With r2SCAN, we obtain for Ca$_3$CuGe$_3$ [C2/m] an interband ε2 (0.5 eV) of 13, an interband ε2 (0.75 eV) of 8.2, an interband ε2 (1 eV) of 11, an interband ε2 (1.25 eV) of 10, an interband ε2 (1.5 eV) of 9.0 and an interband ε2 (2 eV) of 14.
Calculations on Cu8Se3S3 [R-3m] with r2SCAN yield an interband ε2 (0.5 eV) of 51, an interband ε2 (0.75 eV) of 67, an interband ε2 (1 eV) of 29, an interband ε2 (1.25 eV) of 13, an interband ε2 (1.5 eV) of 2.6 and an interband ε2 (2 eV) of 1.1.
With r2SCAN, we obtain for MgRh$_2$P$_2$ [I4/mmm] an interband ε2 (0.5 eV) of 47, an interband ε2 (0.75 eV) of 36, an interband ε2 (1 eV) of 28, an interband ε2 (1.25 eV) of 23, an interband ε2 (1.5 eV) of 24 and an interband ε2 (2 eV) of 16.
With r2SCAN, we obtain for Nb$_4$AuC$_2$Se [P-6m2] an interband ε2 (3 eV) of 16 and an interband ε2 (5 eV) of 11.
With r2SCAN, we obtain for CaLaPdZn [Amm2] an interband ε2 (3 eV) of 7.1 and an interband ε2 (5 eV) of 4.6.
With r2SCAN+rVV10, we obtain for Y$_4$BiAs$_3$ [P6$_3$/mmc] an interband ε2 (3 eV) of 10 and an interband ε2 (5 eV) of 9.3.
Calculations on Y$_3$IrPdAgIn$_3$ [P-6] with r2SCAN yield an interband ε2 (0.5 eV) of 46, an interband ε2 (0.75 eV) of 30, an interband ε2 (1 eV) of 20, an interband ε2 (1.25 eV) of 32, an interband ε2 (1.5 eV) of 26 and an interband ε2 (2 eV) of 19.
With r2SCAN, we obtain for Ag4ZnSn [P4/mmm] an interband ε2 (3 eV) of 4.4 and an interband ε2 (5 eV) of 4.5.
With r2SCAN, we obtain for Pt$_7$Bi [Fm-3m] an interband ε2 (0.5 eV) of 158, an interband ε2 (0.75 eV) of 116, an interband ε2 (1 eV) of 62, an interband ε2 (1.25 eV) of 41, an interband ε2 (1.5 eV) of 29 and an interband ε2 (2 eV) of 23.
With r2SCAN, we obtain for La$_6$Ag$_2$Au [P-3m1] an interband ε2 (3 eV) of 7.9 and an interband ε2 (5 eV) of 5.4.
With r2SCAN, we obtain for LaMgAuSn [F-43m] an interband ε2 (0.5 eV) of 140, an interband ε2 (0.75 eV) of 46, an interband ε2 (1 eV) of 44, an interband ε2 (1.25 eV) of 39, an interband ε2 (1.5 eV) of 20 and an interband ε2 (2 eV) of 21.
Calculations on SrPt3P [P4/nmm] with r2SCAN yield an interband ε2 (0.5 eV) of 19, an interband ε2 (0.75 eV) of 31, an interband ε2 (1 eV) of 29, an interband ε2 (1.25 eV) of 26, an interband ε2 (1.5 eV) of 24 and an interband ε2 (2 eV) of 23.
Calculations on La2YInO [P4/mmm] with r2SCAN+rVV10 yield an interband ε2 (3 eV) of 8.9 and an interband ε2 (5 eV) of 5.3.
With r2SCAN, we obtain for Ta$_3$Nb$_4$Mo$_4$ [C2/m] an interband ε2 (3 eV) of 19 and an interband ε2 (5 eV) of 20.
With r2SCAN, we obtain for Mg3Rh2Ag2 [Cmmm] an interband ε2 (3 eV) of 8.8 and an interband ε2 (5 eV) of 3.8.
With r2SCAN, we obtain for Zr$_5$Ru$_4$Au [P4/mmm] an interband ε2 (0.5 eV) of 56, an interband ε2 (0.75 eV) of 52, an interband ε2 (1 eV) of 37, an interband ε2 (1.25 eV) of 32, an interband ε2 (1.5 eV) of 26 and an interband ε2 (2 eV) of 20.
With r2SCAN, we obtain for CaPtAs [P-6m2] an interband ε2 (3 eV) of 5.7 and an interband ε2 (5 eV) of 6.6.
Calculations on Sc2HfIr9 [P4/mmm] with r2SCAN yield an interband ε2 (0.5 eV) of 55, an interband ε2 (0.75 eV) of 47, an interband ε2 (1 eV) of 62, an interband ε2 (1.25 eV) of 53, an interband ε2 (1.5 eV) of 27 and an interband ε2 (2 eV) of 27.
Calculations on Ba2CaPd4In3 [P-4m2] with r2SCAN yield an interband ε2 (0.5 eV) of 65, an interband ε2 (0.75 eV) of 34, an interband ε2 (1 eV) of 28, an interband ε2 (1.25 eV) of 26, an interband ε2 (1.5 eV) of 18 and an interband ε2 (2 eV) of 10.
Calculations on Ta$_5$Rh$_4$Pd [P4/mmm] with r2SCAN yield an interband ε2 (3 eV) of 17 and an interband ε2 (5 eV) of 13.
With r2SCAN, we obtain for Ti$_2$CrSi$_2$ [P4/mbm] an interband ε2 (0.5 eV) of 33, an interband ε2 (0.75 eV) of 39, an interband ε2 (1 eV) of 34, an interband ε2 (1.25 eV) of 31, an interband ε2 (1.5 eV) of 27 and an interband ε2 (2 eV) of 25.
Calculations on Mg$_5$Ga$_6$ [Cmmm] with r2SCAN yield an interband ε2 (0.5 eV) of 55, an interband ε2 (0.75 eV) of 31, an interband ε2 (1 eV) of 20, an interband ε2 (1.25 eV) of 13, an interband ε2 (1.5 eV) of 12 and an interband ε2 (2 eV) of 31.
With r2SCAN, we obtain for AuGeSe [Pca2$_1$] an interband ε2 (3 eV) of 15 and an interband ε2 (5 eV) of 7.1.
Calculations on Sr$_2$Ag$_4$Zn$_3$Sn [P-4m2] with r2SCAN yield an interband ε2 (3 eV) of 3.4 and an interband ε2 (5 eV) of 4.0.